Computed values

formula; space group; functional; magnetic moment per atom [μ_B/atom]
hexagonal Br3 Rb1 Ti1; P63/mmc; LDA; 0.24
monoclinic C6 Hf1 Mo2 Ti4 Zr1; Pm; HSE06; 0.25